Computed values

Cl⁻ + CoF dissociation channel of isolated CoFCl⁻ by ωB97M-V//ωB97X-D3(BJ) (remark: not checked against measurements; a ground state's spin is unsure; spin-contaminated) => dissociation energy D_0 2.98 eV
SiHF⁺ → F⁺ + SiH in the gas phase by ωB97M-V//ωB97X-D3(BJ) (remark: not checked against measurements) => dissociation energy D_0 14.20 eV
BH(NH3)⁺ → H⁺ + B(NH3) in the gas phase by ωB97M-V//ωB97X-D3(BJ) (remark: not checked against measurements) => dissociation energy D_0 10.88 eV
the gas-phase dissociation Ga(allyl)Me⁻ → GaMe + allyl⁻ by ωB97M-V//ωB97X-D3(BJ) (remark: not checked against measurements) => dissociation energy D_0 1.55 eV
gas-phase dissociation ZrCp(NH2)3⁻ → ZrCp(NH2)2 + NH2⁻ by ωB97M-V//ωB97X-D3(BJ) (remark: not checked against measurements; more diffuse functions might bind the anion more; the ion is at best metastable) => dissociation energy D_0 2.93 eV
gas-phase dissociation AuMe(PMe3)⁺ → AuMe⁺ + PMe3 by ωB97M-V//ωB97X-D3(BJ) (remark: not checked against measurements) => dissociation energy D_0 3.47 eV
gas-phase dissociation Co(CO)(NO)(CNMe)⁻ → Co(CO)(CNMe)⁻ + NO, CNMe: methyl isocyanide by ωB97M-V//ωB97X-D3(BJ) (remark: not checked against measurements; the double hybrid and the other functionals disagree; spin-contaminated; a ground state's spin is unsure) => dissociation energy D_0 2.02 eV
gas-phase dissociation HfCpMe3⁺ → HfCpMe2⁺ + CH3 by ωB97M-V//ωB97X-D3(BJ) (remark: not checked against measurements) => dissociation energy D_0 0.95 eV
the gas-phase dissociation Ir(Me-amd)(C2H4)2⁺ → Ir(Me-amd)(C2H4) + C2H4⁺, Me-amd: N,N'-dimethylacetamidinato by ωB97M-V//ωB97X-D3(BJ) (remark: not checked against measurements) => dissociation energy D_0 5.72 eV
anion dissociation (AlH2Cl⁻ → AlH2⁻ + Cl, gas phase) by ωB97M-V//ωB97X-D3(BJ) (remark: not checked against measurements) => dissociation energy D_0 4.59 eV
fragmentation of gaseous IrCl(CO)⁺ to Ir(CO)⁺ and a neutral Cl atom by ωB97M-V//ωB97X-D3(BJ) (remark: not checked against measurements) => dissociation energy D_0 2.70 eV
the gas-phase dissociation RuOBr4⁺ (rearranged) → RuOBr3 + Br⁺ by ωB97M-V//ωB97X-D3(BJ) (remark: not checked against measurements) => dissociation energy D_0 3.36 eV